DFT results

rev-vdW-DF2 run on the reaction BHN(C(CH3)(NCH3))(CH3)* → BN(C(CH3)(NCH3))(CH3)* + H* on Ru(10-11) finished: B-H distance in the transition state (breaking bond) = 1.74 Å, magnitude of the transition state's imaginary frequency (rigid slab) = 674 cm-1, net Bader charge on the adsorbate in the transition state = -0.57 e, zero-point correction to the forward barrier = -0.06 eV